Computed values

H/Si(100)-(2×1) (1 ML, one H per dimer atom), Cl atom (in Cl3Zr; bonded to Zr; one of 3 alike) of the adsorbed product of the step Si-H* + ZrCl4 → Si-ZrCl3* + HCl, at a coverage of 0.85/nm² by r2SCAN on r2SCAN+rVV10 geometries (remark: the product may have lower forms) -> Bader charge of Cl (ground state) -0.60 e, Bader charge of Cl (with the core hole, counting its charge) 0.08 e, adsorbate's gain of Bader electrons with the core hole (which overstates the charge transfer) 0.32, range of the initial-state Cl 2p3/2 shifts over the like atoms (highest less lowest) 0.07 eV
bare hexagonal La2O3(0001), Cl atom (in Cl3Hf; bonded to Hf, and to 2 La of the surface) of the adsorbed product of the step HfCl4 → HfCl3* + Cl*, coverage 0.83 per nm² by r2SCAN on r2SCAN+rVV10 geometries (remark: the product may have lower forms; a little less sure, as it converged slowly) -> Bader charge of Cl (with the core hole, counting its charge) 0.00 e, adsorbate's gain of Bader electrons with the core hole (which overstates the charge transfer) 0.17
non-crystalline HfO2 carrying 6.7 fluorine atoms per nm² of surface, Cl atom (in ClMoO2; bonded to Mo) of reacted MoO2Cl2 (split into ClMoO2 (on Hf and O) and Cl (on Hf)), at a coverage of 0.84/nm² by r2SCAN on r2SCAN+rVV10 geometries (remark: one small patch, and a learned potential made the glass; the surface is metastable, as it has a lower form; other products may be lower) -> Bader charge of Cl (ground state) -0.44 e, Bader charge of Cl (with the core hole, counting its charge) 0.16 e, adsorbate's gain of Bader electrons with the core hole (which overstates the charge transfer) 0.28
a-InGaZnO4 (6.9 OH/nm²), Cl atom (in Cl2Ga; bonded to Ga; one of 2 alike) of reacted GaCl3 (split into Cl2Ga (on O) and Cl (on Zn)), at a coverage of 0.86/nm² by r2SCAN on r2SCAN+rVV10 geometries (remark: one small patch, and a learned potential made the glass; the surface is metastable, as it has a lower form; other products may be lower) -> Bader charge of Cl (ground state) -0.57 e, Bader charge of Cl (with the core hole, counting its charge) 0.15 e, adsorbate's gain of Bader electrons with the core hole (which overstates the charge transfer) 0.20, range of the initial-state Cl 2p3/2 shifts over the like atoms (highest less lowest) 0.23 eV
bare Al(111), Cl atom (bonded to Al of the surface) of the adsorbed product of the step MoOCl4 → MoOCl3* + Cl*, coverage 0.91 per nm² by r2SCAN on r2SCAN+rVV10 geometries (remark: the product may have lower forms) -> Bader charge of Cl (ground state) -0.80 e, Bader charge of Cl (with the core hole, counting its charge) -0.09 e, adsorbate's gain of Bader electrons with the core hole (which overstates the charge transfer) 0.42
monoclinic zirconia, defect pair of oxygen-site chlorine and oxygen-site fluorine (ClO–FO), charge +2, on the O site with 3 Zr at 2.05 to 2.16 Å, atom: Cl with 5 Zr at 2.44 to 3.29 Å, 8 O at 2.64 to 3.03 Å and 1 F at 2.71 Å, part of the defect by r2SCAN meta-GGA -> Bader charge of Cl (ground state) -0.68 e
Mo(110) slab with a p(2×1) array of O adatoms in threefold-coordinated hollows (½ monolayer), Cl atom (in Cl3Hf; bonded to Hf) of the adsorbed product of the step HfCl4 → HfCl3* + Cl*, at a coverage of 0.89/nm² by r2SCAN on r2SCAN+rVV10 geometries (remark: the product may have lower forms) -> Bader charge of Cl (ground state) -0.61 e, Bader charge of Cl (with the core hole, counting its charge) 0.05 e, adsorbate's gain of Bader electrons with the core hole (which overstates the charge transfer) 0.65
adsorbate-free β-Si3N4(0001), Cl atom (bonded to Si of the surface) of reacted SiCl4 (split into Cl3Si (on N and Si) and Cl (on Si)), at a coverage of 0.67/nm² by r2SCAN on r2SCAN+rVV10 geometries (remark: the surface is metastable, as it has a lower form; other products may be lower) -> Bader charge of Cl (ground state) -0.74 e, Bader charge of Cl (with the core hole, counting its charge) 0.01 e, adsorbate's gain of Bader electrons with the core hole (which overstates the charge transfer) 0.21